Hf1 O9 Sr3 Zr2 (P3̄m1) by GGA-PBE -> ΔE_f -3.31 eV atom⁻¹
silver metagermanate (Ag₂GeO₃) (Cmc2₁) by GGA-PBEsol -> ΔE_f -0.86 eV atom⁻¹